Computed values

With PBEsol, we obtain for orthorhombic Eu2Co3RuSi4 (europium cobalt ruthenium silicide) (No. 21) (ε_[010] = +1%, uniaxial) a longest center-to-vertex distance in the Ru coordination polyhedron of 2.324 angstrom and a mean lateral strain ε_lat of -0.230 %.
With r2SCAN, we obtain for monoclinic RuPd2NiSi4 (ruthenium palladium nickel silicide) (No. 6) (ε_[010] = -1%, uniaxial) a longest center-to-vertex distance in the Ru coordination polyhedron of 2.514 angstrom and a mean lateral strain ε_lat of 0.310 %.
With r2SCAN, we obtain for Ru3Ga2B2 (Cmmm) a longest center-to-vertex distance in the Ru coordination polyhedron of 2.546 angstrom.
With PBEsol, we obtain for monoclinic Mn-Ru-Rh-Ga compound Mn2Ru5RhGa4 (No. 8) (+1% (010) biaxial strain) (remark: not the ground state) a longest center-to-vertex distance in the Ru coordination polyhedron of 3.031 angstrom and a lattice strain perpendicular to the (010) planes of -0.944 %.
Calculations on Ru3Co2Rh3 (Pmm2) (at 2.5 GPa) with PBEsol yield a longest center-to-vertex distance in the Ru coordination polyhedron of 2.658 angstrom and a ΔV/V of -0.828 %.
Calculations on orthorhombic Ti-Ta-Ru compound Ti5TaRu6 (No. 65) (-3% (100) biaxial strain) with r2SCAN yield a longest center-to-vertex distance in the Ru coordination polyhedron of 2.698 angstrom and a lattice strain perpendicular to the (100) planes of 2.531 %.
Calculations on HfRuGe (Pnma) (-0.5% biaxial strain in the (100) plane) with r2SCAN yield a longest center-to-vertex distance in the Ru coordination polyhedron of 2.514 angstrom and a lattice strain perpendicular to the (100) planes of 0.414 %.
Calculations on alpha-ruthenocene (C10H10Ru) with HSE06+D3 yield a longest center-to-vertex distance in the Ru coordination polyhedron of 2.179 angstrom.
With r2SCAN, we obtain for double perovskite La2LiO6Ru (ε_[100] = +2%, uniaxial) a longest center-to-vertex distance in the Ru coordination polyhedron of 1.962 angstrom and a mean lateral strain ε_lat of -0.686 %.
Calculations on orthorhombic V-Cr-Ru compound V6CrRu (No. 65) (at 10 gigapascals) with r2SCAN yield a longest center-to-vertex distance in the Ru coordination polyhedron of 2.542 angstrom and a ΔV/V of -3.973 %.
With r2SCAN, we obtain for orthorhombic Co2NiRu3TiW (No. 24) (at 2 gigapascals) a longest center-to-vertex distance in the Ru coordination polyhedron of 2.683 angstrom and a ΔV/V of -0.713 %.
With r2SCAN, we obtain for monoclinic Cr-Ru-Ir compound CrRu2Ir6 (No. 12) (-0.8% (001) biaxial strain) a longest center-to-vertex distance in the Ru coordination polyhedron of 2.733 angstrom and a lattice strain perpendicular to the (001) planes of 0.471 %.